Simulation summary

In2B2PSb3 (space group P3m1) by PET-MAD-S 1.6 (machine-learned potential) => E_form 0.19 eV per atom
hexagonal Sc-Ti compound ScTi (space group P6̄m2, hexagonal), 1 + 1 superlattice by GGA-PBEsol => E_form 0.10 eV per atom
tetragonal Au-In-Pd compound AuInPd₂ (space group P4mm, tetragonal) by r2SCAN meta-GGA => E_form -0.32 eV per atom
CdMnTe2 (space group Pmm2) by r2SCAN meta-GGA (remark: not the ground state) => E_form -0.57 eV per atom
tetragonal molybdenum cobalt silicide Mo₄CoSi (space group I422, tetragonal) by LAK (remark: doubtful: it includes the strain energy of another functional's geometry) => E_form -0.05 eV per atom
ZrTiS4Br4 (space group C2) by MACE-MPA-0+D3(BJ) (machine-learned potential) => E_form -1.29 eV per atom
Ti2RuRh (space group Fm-3m) by DFT-LDA (remark: doubtful: it includes the strain energy of another functional's geometry) => E_form -0.73 eV per atom
tetragonal Al-Pb compound Al₄Pb (space group I4/m, tetragonal) by GGA-PBEsol => E_form 0.21 eV per atom
rhombohedral calcium titanium trioxide (space group R3̄, rhombohedral) by r²SCAN+rVV10 => E_form -3.46 eV per atom [experiment: CaTiO3 (Pnma): formation enthalpy -1660.6 kJ/mol (298 K)]
monoclinic Ag₂SnSTeSe (space group Cc, monoclinic) by optPBE-vdW => E_form -0.20 eV per atom
CsNa2Au3 (space group P4/mmm) by GGA-PBEsol => E_form -0.13 eV per atom
hexagonal Ti-Fe-Ga compound Ti₃Fe₂Ga₃ (space group P6̄2m, hexagonal) by MACE-MPA-0 (machine-learned potential) => E_form -0.41 eV per atom